Calculated properties

Formula	Symmetry	Case	Method	Remark	Net moment [μB per atom]
AuCo₄Sc	F4̄3m	-	DFT (r2SCAN)	-	1.04
NiFeMn₂	I4̄m2	(100) slab, 5.2-Å-thick slab	SOGGA	doubtful	0.97
Sc₂Fe₂CSn₂	C2/m	-	hybrid DFT (HSE06)	-	0.84
NiPtFe	-	slab model of the (100) surface, thickness t ≈ 8 Å (ordered-cell indices)	DFT-PBEsol	-	1.33
Fe₂NiSe₄	C2/m	-	DFT-PBEsol	-	0.18
Ho₂SbO₂	I4/mmm	-	hybrid DFT (HSE06)	-	1.56
Cr₂Ag₂SiS₆	C2/m	(010) slab, 15.4-Å-thick slab	hybrid DFT (HSE06)	not the ground state	0.55
Co₅FeMn₆	Immm	(001) slab, 5.9-Å-thick slab	hybrid DFT (HSE06)	-	2.93
Pt2NiCu3	-	(001) film, about 11 Å thick (on the ordered crystal's own axes), with Co for the outermost Cu	hybrid DFT (HSE06)	-	0.63
MnFe4	Fmmm	(010) surface, 7.8 Å film	DFT (r2SCAN)	doubtful	2.20
NbVO₄	I4₁/a	-	PBEsol+U	-	0.33
Ag₆Au₂Mn	C2/m	(001) slab, 6.0-Å-thick slab	EV93	-	0.46
Fe8Si	I4/mmm	-	DFT (r2SCAN)	-	2.10
CoIrSrO₆	P312	(112̄0) slab, 10.1-Å-thick slab	hybrid DFT (HSE06)	doubtful: the run may have ended in a false, metastable or unconverged electronic or spin state	0.22
Fe₂LuSi₂	I4/mmm	(100) slab, 3.9-Å-thick slab	HSE12s	-	1.02
CoRu₂Mn₃As₃	Amm2	-	r2SCAN+rVV10	-	1.28
FeMnGe	Pnma	-	vdW-DF-cx	-	1.61
CrLiGe₂O₆	C2/c	(010) slab, 8.5-Å-thick slab	DFT-PBEsol	-	0.30
HgMnTe₂	R3̄m	(112̄0) slab, 3.8-Å-thick slab	HSEsol	-	1.25
VCrTlI₆	P312	-	hybrid DFT (HSE06)	-	0.67
Cu₂USr₂S₅	C2/m	(010) slab, 3.9-Å-thick slab	PBEsol+U	-	0.20
Ir₅Mn	-	slab model of the (010) surface, thickness ~11 Å, Pt replacing the outermost Ir atoms	hybrid DFT (HSE06)	-	0.61
Mn2Co4Au2N	I4/mmm	-	DFT (LDA)	-	1.10
NiCu	C2/m	(001) surface, 11.5 Å film	DFT-PBEsol	-	0.07
Al₇Co₂Fe₂	C2/m	(100) slab, 8.9-Å-thick slab	DFT-PBEsol	-	0.29
BiMnSr₂O₆	C2/m	-	DFT (r2SCAN)	-	0.34
Ga₂AlFe₉	P3̄m1	-	r2SCAN+rVV10	-	1.80
TlMoOCl₄	C2	isolated sheet, layer count 1	DFT (LDA)	doubtful	0.13
LiRaFeF6	P312	(11-20) surface, 5.3 Å film	DFT-PBEsol	-	0.56
MnBiO4	Cmmm	-	hybrid DFT (HSE06)	-	0.61
ferric arsenate	Pmn2₁	(100) slab, 5.8-Å-thick slab	PBEsol+U	not the ground state	0.83
double perovskite OsCuSr₂O₆	-	(100) slab, 5.3-Å-thick slab	r2SCAN+D3(BJ)-ATM	-	0.10